Task: estimate the DFT (r2SCAN) result for BaAl2Si3O4N4 (Cmc21).
Answer: electron effective mass along the b axis 0.56 m₀, c-axis electron effective mass 0.61 m₀ and m_e* along a 0.66 m₀

Q: What does r²SCAN+rVV10 give for ordered FrI₀.₂₅Cl₀.₇₅ (Cmmm, orthorhombic)?
A: The m_e* along a is 0.35 m₀, the electron effective mass along the b axis is 0.35 m₀ and the c-axis electron effective mass is 0.36 m₀.